r2SCAN predicts that CuGeC in P-3m1 (no spin) has a volume per atom of 12.8 Å^3/atom.

r2SCAN+rVV10 gives Be₄SnS₄ in Pm a volume per atom of 16.2 Å^3/atom.

r2SCAN predicts that Cd₃Be₂O₅ in P2₁/c has a volume per atom of 10.7 Å^3/atom.

r2SCAN+rVV10 gives Ge₃MoSe₆ in P2/c a volume per atom of 22.6 Å^3/atom.

r2SCAN+rVV10 gives RbBC₇ in Ama2 a volume per atom of 13.7 Å^3/atom.

r2SCAN predicts that ScCrO2 in P2/c has a volume per atom of 13.2 Å^3/atom.

r2SCAN gives Mg₂Al₄ZrTiN₈ in P1 a volume per atom of 11.7 Å^3/atom.

r2SCAN gives Ti₃Ta₂Fe₁₀Sn₅ in I4/mmm a volume per atom of 14.5 Å^3/atom.

r2SCAN+rVV10 gives GaGeF7 in Imma a volume per atom of 12.5 Å^3/atom.

r2SCAN+rVV10 predicts that Ta7BiP in P4/nmm has a volume per atom of 18.6 Å^3/atom.

r2SCAN gives Bi₂TeSe₅ in P1̄ a volume per atom of 30.4 Å^3/atom.

r2SCAN+rVV10 gives Zr₂Te₃F₂ in P1̄ a volume per atom of 25.4 Å^3/atom.

r2SCAN gives FeCoCu₂Be₃ in I4mm a volume per atom of 9.8 Å^3/atom.

r2SCAN+rVV10 gives TiSn₃O₅ in I4/mmm a volume per atom of 16.7 Å^3/atom.

r2SCANh gives Ti2P4TeSe11 in P1 a volume per atom of 30.3 Å^3/atom.

r2SCAN+U gives Ti₂Ge₂O₅ in P222₁ a volume per atom of 13.2 Å^3/atom.